According to LDA, a neutral oxygen monovacancy (next to 1 Mo) in tetragonal MoO<sub>10</sub>TiV<sub>2</sub> (P4) (28-atom cell) (remark: doubtful: differences from other cells or methods may come from unequal k-meshes, smearings or other settings) has a largest local spin magnetic moment μ<sub>spin</sub> of 1.222 μ_B.

At the PET-OMat-S (machine-learned potential) level, orthorhombic HfMn<sub>6</sub>Ta<sub>5</sub> (Cmmm) (remark: without LO-TO splitting) shows a highest-frequency Γ mode without LO–TO splitting of 284 cm-1.

At the HSE level, a Cl atom occupying a Br lattice site (Cl_Br) in NaO2Br (P21/c) (Cl doping level: 25%) shows a lattice constant a of 4.492 angstrom, a unit-cell parameter b of 11.34 angstrom, a lattice constant c of 6.524 angstrom, an average of the 2 shortest interatomic distances from the doping site of 1.557 angstrom and a relative variation of the volume per atom of 2.367 %.

At the optB88-vdW level, an aluminum atom occupying a magnesium lattice site in orthorhombic CuMgY (Pbcm) (1 in 8) shows an electronic density of states near the Fermi level (within about 0.4 eV) of 0.696 states/eV per atom.

According to GGA-PBEsol, NaLiRaSnSe4 (I-4) has a longitudinal sound speed in the polycrystalline material of 3.183 km s⁻¹, a polycrystalline transverse sound velocity of 1.716 km s⁻¹ and an elastic-constant Debye temperature T<sub>D</sub> of 186.8 K.

At the BEEF-vdW level, a (11-20) thin film of AlGa<sub>3</sub>PSb<sub>3</sub> (about 8 Å thick (on the ordered crystal's own axes)) shows an ionisation energy of 5.1 eV.

According to r²SCAN, the (010) surface of ZrTiMo2C4 (C2/m) (4.6 Å film) has a ⟨d<sub>NN</sub>⟩ of 2.054 angstrom, a slab thickness between the outermost nuclei of 3.167 angstrom and a minimum interatomic distance of 1.979 angstrom.

At the GGA-PBEsol level, a (101) thin film of Cu<sub>3</sub>O<sub>6</sub>Sr<sub>2</sub>Y (about 11 Å thick (on the ordered crystal's own axes)) shows a lattice constant a of 3.763 angstrom, a unit-cell parameter b of 12.03 angstrom, a ⟨d<sub>NN</sub>⟩ of 1.998 angstrom and a thickness t measured between outermost atomic centres of 9.614 angstrom.